Computed values

We ran TASK on a-Al2O3/a-InGaZn4O7 interface with a nearby oxygen vacancy (5.0 Å from interface 1 in a-InGaZn4O7, coordinated by 1 Ga and 3 Zn) (remark: one site in one model; the glass itself may hold the carrier; includes a wider rearrangement of the stack; a lower structure may be missing; the same calculation in HSE06 missed its lab check) and found that its (+2/0) charge transition level above the a-InGaZn4O7 VBM is 0.92 eV. When a-HfO2/a-InGaZn4O7 interface with a nearby oxygen vacancy (4.0 Å from interface 2 in a-InGaZn4O7, coordinated by 1 Ga and 2 Zn) is calculated with r²SCAN (remark: one site in one model; one charge is only metastable; the glass itself may hold the carrier; includes a wider rearrangement of the stack; not converged with the cell's size; a lower structure may be missing; the same calculation in HSE06 missed its lab check), the (+2/+1) charge transition level above the a-InGaZn4O7 VBM is 2.16 eV and the (+2/0) charge transition level above the a-InGaZn4O7 VBM is 1.76 eV.